Calculated properties

SiCO4 (I-4) was studied in an optimally tuned hybrid (PBE-based), where its calculated direct–fundamental bandgap difference (optimally tuned hybrid functional) equals 0.38 eV, its optimally tuned short-range exact-exchange fraction equals 37.1 % and its spread Ω of the Wannier function used in the optimal tuning equals 1.22 Å².